First-principles data

Within DFT (r2SCAN), Y$_{6}$InP$_{2}$S$_{3}$ in No. 12 is found to have an average Y Bader charge of 1.76 e, an average In Bader charge of -1.80 e, an average P Bader charge of -2.00 e and an average S Bader charge of -1.59 e.

Within DFT (r2SCAN), Na$_{5}$LuW$_{4}$O$_{16}$ in No. 88 is found to have a distance to the convex hull of 0.0 meV atom⁻¹, a cohesion energy of 5.86 eV atom⁻¹, a calculated density of 5.87 g/cm3 and an energy of formation including the spin-orbit interaction of -2.507 eV atom⁻¹.

Within DFT (r2SCAN), Zr$_{12}$CuAl$_{3}$ in No. 123 is found to have a mean atoms-in-molecules (AIM) basin volume for Zr of 19.7 Å3, a mean atoms-in-molecules (AIM) basin volume for Cu of 22.4 Å3 and a mean atoms-in-molecules (AIM) basin volume for Al of 24.3 Å3.

Within r2SCAN+rVV10, AgTeO$_{4}$ in No. 10 is found to have a minimum tellurium–oxygen bond distance d$_{min}$ of 1.90 Å and a minimum silver–oxygen bond distance d$_{min}$ of 2.10 Å.

Within DFT (r2SCAN), ε-Ag$_{2}$V$_{4}$O$_{11}$ is found to have an average Ag Bader charge of 0.83 e, an average V Bader charge of 2.31 e and an average O Bader charge of -0.99 e.

Within DFT (r2SCAN), Na$_{3}$PaNb$_{2}$N$_{6}$ in No. 12 is found to have an electron density-of-states effective mass of 1.5 m_e, an effective density of states at the conduction band edge at 300 K of 4.7e+19 cm^-3, an energy of the next conduction band above the lowest one of 0.14 eV, a m$_{h}$* of 1.4 m_e, a density of states effective mass of holes of 2.4 m_e and an effective valence band density of states (300 K) of 9.2e+19 cm^-3.

Cs$_{2}$PdTeS in No. 44 was studied in r2SCAN+rVV10, where its distance to the convex hull equals 31 meV atom⁻¹, its cohesion energy equals 3.32 eV atom⁻¹, its calculated density equals 5.32 g/cm3 and its energy of formation including the spin-orbit interaction equals -1.001 eV atom⁻¹.

RhZn$_{3}$ in No. 194 was studied in DFT (r2SCAN), where its unscreened free-carrier plasma energy ħω_p equals 6.26 eV, its minimum unscreened plasma energy over polarizations equals 5.67 eV, its lowest-energy plasmon equals 14.91 eV, its localized surface plasmon resonance quality factor −ε$_{1}$/ε$_{2}$ at 633 nm equals 0.40, its solar absorptance of an opaque sample equals 34 % and its daylight transmittance of a 10 nm film equals 33 %.

IrSeCl in No. 156 was studied in r2SCAN+rVV10, where its mean atoms-in-molecules (AIM) basin volume for Ir equals 17.0 Å3, its mean atoms-in-molecules (AIM) basin volume for Se equals 23.1 Å3 and its mean atoms-in-molecules (AIM) basin volume for Cl equals 23.1 Å3.

Sc$_{3}$MgC in No. 194 was studied in DFT (r2SCAN), where its m(Sc) equals 0.12 μB, its m(Mg) equals 0.11 μB and its m(C) equals -0.05 μB.

Cu2PdF8 in C2/m was studied in r2SCAN+rVV10, where its calculated density equals 4.89 g/cm3.

Y$_{2}$Pt$_{9}$Al in No. 65 was studied in DFT (r2SCAN), where its EFG V$_{zz}$ (Y) equals 10.7 ×10²¹ V/m², its quadrupole asymmetry parameter for yttrium equals 0.09, its EFG V$_{zz}$ (Al) equals 3.55 ×10²¹ V/m², its quadrupole asymmetry parameter for aluminum equals 0.51, its unsigned quadrupole coupling constant (QCC) of Al equals 12.6 MHz and its highest ν$_{NQR}$(Al) equals 3.61 MHz.

ordered LiMg$_{0.5}$Cd$_{0.5}$Cl$_{3}$ in No. 146 was studied in r2SCAN shifted to the HSE06 gap, where its index of refraction at 589 nm for light polarized perpendicular to the c-axis equals 1.79 and its refractive index along the c axis at 589 nm equals 1.78.

Within r2SCAN+rVV10, AgSb$_{6}$Te$_{10}$ in No. 166 is found to have an Im ε$_{inter}$ at ħω = 0.5 eV of 35, an Im ε$_{inter}$ at ħω = 0.75 eV of 17, an Im ε$_{inter}$ at ħω = 1 eV of 17, an Im ε$_{inter}$ at ħω = 1.25 eV of 28, an Im ε$_{inter}$ at ħω = 1.5 eV of 46 and an Im ε$_{inter}$ at ħω = 2 eV of 48.

In$_{2}$SiS$_{3}$ in No. 2 was studied in r2SCAN+rVV10, where its in-plane electron effective mass equals 0.51 m_e, its electron density-of-states effective mass equals 1.0 m_e, its effective density of states at the conduction band edge at 300 K equals 2.6e+19 cm^-3, its energy of the next conduction band above the lowest one equals 0.57 eV, its m$_{h}$* equals 0.74 m_e and its in-plane effective mass of holes equals 0.85 m_e.

Rb$_{2}$WSe$_{4}$ in No. 62 was studied in r2SCAN+rVV10 shifted to the HSE06 gap, where its long-wavelength refractive index equals 2.39, its clamped-ion dielectric permittivity ε(∞) equals 5.72, its index of refraction at 589 nm equals 2.89, its long-wavelength Δn equals 0.056, its double refraction for 589 nm light equals 0.281 and its direct optical absorption onset E$_{onset}$ at 1 μm⁻¹ equals 2.19 eV.